First-principles data

Compound  System  Theory  Remark  Result
(110) surface of ZnF2 with one extra ZnF2 unit  ligand transfer F* + Hhfac → hfac* + HF, which hands hfac to the added Zn atom (originally bonded to 5 F), 1.65 nm² cell  RPBE//r2SCAN+rVV10  not checked against measurements  energy of the deepest minimum found relative to the separated reactants -0.53 eV; energy change from the most tightly bound state found to the separated products 0.53 eV
(010)-oriented YF3 surface  ligand transfer F* + HCl → Cl* + HF, which hands Cl to a top Y atom (originally bonded to 8 F), 1.66 nm² cell  RPBE//r2SCAN+rVV10  not checked against measurements  energy of the deepest minimum found relative to the separated reactants -0.08 eV; energy change from the most tightly bound state found to the separated products 0.38 eV
fluorinated β-Ga2O3 (010) surface with an F coverage of 11.6 nm⁻²  ligand transfer F* + SiHCl(CH3)2 → H* + SiFCl(CH3)2, which hands H to a top Ga atom (originally bonded to 3 F and 2 O), 1.37 nm² cell  RPBE//r2SCAN+rVV10  not checked against measurements; the surface is metastable, as it has a lower form  energy of the deepest minimum found relative to the separated reactants -1.03 eV; energy change from the most tightly bound state found to the separated products -0.03 eV
α-AlF3(01-12) plus one AlF3 unit  ligand transfer F* + Zn(acac)2 → acac* + ZnF(acac), which hands acac to the added Al atom (originally bonded to 5 F), 1.92 nm² cell  RPBE//r2SCAN+rVV10  not checked against measurements  energy of the deepest minimum found relative to the separated reactants -0.27 eV